DFT results

[optB88-vdW] AgPt7Ge2 in Cm: E_f = -0.10 eV/atom